DFT results

amorphous InGaZnO4 with a low mass density of 5.53 g cm⁻³, O atom (bonded to 2 In and 1 Ga; 3.31 Å from the defect) at interstitial H (charge +1; as a hydroxyl; nearest metals In at 2.6 Å, Ga at 2.6 Å, In at 3.0 Å, Ga at 3.0 Å and Zn at 3.5 Å)
functional: HSE06 on r2SCAN geometries
remark: such values missed their lab check; a learned potential made the glass; includes a lasting rearrangement of the glass
quadrupole coupling C_Q of ¹⁷O: 5.08 MHz

amorphous oxide with a metal composition of In:Ga:Zn = 4:2:3, O atom (bonded to 3 In and 1 Zn at 2.04 to 2.20 Å), quenched, defect-free, sample ID 1
functional: r2SCAN with semicore states
remark: such values missed their lab check; a learned potential made the glass; the sign means little, as η is near 1
quadrupole coupling C_Q of ¹⁷O: 2.28 MHz